First-principles data

formula & symmetry & case & theory & remark & result \\
\hline
TaNbAu (001) & #129 & - & DFT-r2SCAN & on (001), O next to Nb, H to Au & r2SCAN H$_{2}$O(g) dissociative chemisorption barrier 0.76 eV; kinetic barrier to dissociation of surface-bound H$_{2}$O with the r2SCAN meta-GGA 1.04 eV; r2SCAN TS energy for H$_{2}$O dissociation relative to the gas-phase molecule and clean surface 0.76 eV \\
RhIrB$_{2}$ (001) & #12 & - & DFT-r2SCAN & on (001), with the saddle 0.20 eV below the gas & r2SCAN H$_{2}$O(g) dissociative chemisorption barrier 0.00 eV \\
Pd5B & P21/c & (010) surface & DFT-r2SCAN & on (010), next to Pd & r2SCAN H$_{2}$O(g) dissociative chemisorption barrier 0.53 eV; kinetic barrier to dissociation of surface-bound H$_{2}$O with the r2SCAN meta-GGA 1.07 eV; r2SCAN TS energy for H$_{2}$O dissociation relative to the gas-phase molecule and clean surface 0.53 eV; r²SCAN co-adsorption energy of adjacent H$_{2}$O fragments 0.13 eV \\
Ta$_{33}$Zn$_{7}$ (001) & #11 & - & DFT-r2SCAN & on (001), next to Zn & r2SCAN H$_{2}$O(g) dissociative chemisorption barrier 0.53 eV; kinetic barrier to dissociation of surface-bound H$_{2}$O with the r2SCAN meta-GGA 0.92 eV; r2SCAN TS energy for H$_{2}$O dissociation relative to the gas-phase molecule and clean surface 0.53 eV; r²SCAN co-adsorption energy of adjacent H$_{2}$O fragments -0.80 eV \\